Calculated properties

Crystal & Space group & Case & Method & Result \\
\hline
strontianite (SrCO$_{3}$) & - & (001) surface plane, 8.4 Å film & GGA-PBEsol & mean nearest-neighbor separation 1.533 Å; film thickness measured between the outermost atomic centers 7.044 Å; shortest nearest-neighbor distance 1.282 Å \\
beta-Ge3N4 & P63/m & (0001) surface, 7.7 Å film & GGA-PBEsol & mean nearest-neighbor separation 1.812 Å; film thickness measured between the outermost atomic centers 6.901 Å; shortest nearest-neighbor distance 1.746 Å \\
PtAu2Cu9 & P-3m1 & (0001) surface, 19.2 Å film & GGA-PBEsol & mean nearest-neighbor separation 2.581 Å; film thickness measured between the outermost atomic centers 17.21 Å; shortest nearest-neighbor distance 2.552 Å \\
VW$_{3}$ & Cmmm & (010) surface plane, 4.4 Å film & r²SCAN & mean nearest-neighbor separation 2.574 Å; film thickness measured between the outermost atomic centers 2.092 Å; shortest nearest-neighbor distance 2.522 Å \\
vacancy-ordered double perovskite Cs$_{2}$SnCl$_{6}$ & Fm$\bar{3}$m & (111) surface plane, 6.2 Å film & GGA-PBE & mean nearest-neighbor separation 2.739 Å; film thickness measured between the outermost atomic centers 2.849 Å; shortest nearest-neighbor distance 2.484 Å \\
InGaSbBi & R3m & (11$\bar{2}$0) surface plane, 4.5 Å film & GGA-PBEsol & mean nearest-neighbor separation 2.697 Å; film thickness measured between the outermost atomic centers 3.219 Å; shortest nearest-neighbor distance 2.611 Å \\
W$_{2}$MoSi$_{6}$ & C2/m & (100) surface plane, 11.7 Å film & GGA-PBEsol & mean nearest-neighbor separation 2.552 Å; film thickness measured between the outermost atomic centers 10.26 Å; shortest nearest-neighbor distance 2.509 Å \\
Ti$_{2}$CN & R$\bar{3}$m & (10$\bar{1}$0) surface plane, 5.2 Å film & GGA-PBEsol & mean nearest-neighbor separation 1.944 Å; film thickness measured between the outermost atomic centers 4.178 Å; shortest nearest-neighbor distance 1.915 Å \\
theta-Al2Cu & I4/mcm & (100) surface, 12.1 Å film & GGA-PBE & mean nearest-neighbor separation 2.523 Å; film thickness measured between the outermost atomic centers 10.65 Å; shortest nearest-neighbor distance 2.443 Å \\
HfZrS$_{3}$Te & Cm & free-standing 2D crystal, 1 layer & r2SCAN+D3(BJ) & mean nearest-neighbor separation 2.601 Å; out-of-plane distance between the outermost atoms 3.310 Å; lattice parameter a 3.728 Å; unit-cell parameter b 6.464 Å \\
ScAgGe & P$\bar{6}$2m & (10$\bar{1}$0) surface plane, 15.7 Å film & r²SCAN & mean nearest-neighbor separation 2.689 Å; film thickness measured between the outermost atomic centers 14.75 Å; shortest nearest-neighbor distance 2.598 Å \\
CoB & Pnma & (100) surface, 7.7 Å film & GGA-PBE & mean nearest-neighbor separation 1.925 Å; film thickness measured between the outermost atomic centers 6.658 Å; shortest nearest-neighbor distance 1.802 Å \\